Within DFT-r2SCAN, RbVO2F2 in Pnma is found to have a net magnetic moment of 0.00 μB per atom.
double perovskite Cs2NaBiI6 (-1.5% (111) biaxial strain) was studied in DFT-r2SCAN, where its energy relative to the unstrained cell equals 1.571 meV/atom and its mean in-plane stress, positive in tension equals -0.349 GPa.